According to HSE06 hybrid DFT, a Si_{In}-H_{i} pair in indium monophosphide (charge +1, spin 1/2, about C3v symmetry, nucleus: H with 1 P at 1.58 Å and 1 Si at 1.75 Å, part of the defect, 1.58 Å from the atom with the most spin) (remark: this charge is never the stable one) has a principal ¹H hyperfine value (smallest in size) of -31.4 MHz, a principal ¹H hyperfine value (middle in size) of -112 MHz and a principal ¹H hyperfine value (largest in size) of -112 MHz.

According to HSE06 hybrid DFT, an Al_{La}-H_{i} pair in hexagonal lanthanum sesquioxide (P-3m1) (charge 0, spin 1/2, about C1 symmetry, nucleus: H with 1 O at 0.98 Å and 3 La at 2.69 to 2.92 Å, part of the defect, 2.69 Å from the atom with the most spin) (remark: this charge is never the stable one; the cell is far too small for this state) has a principal ¹H hyperfine value (smallest in size) of -0.28 MHz, a principal ¹H hyperfine value (middle in size) of -0.87 MHz and a principal ¹H hyperfine value (largest in size) of 1.84 MHz.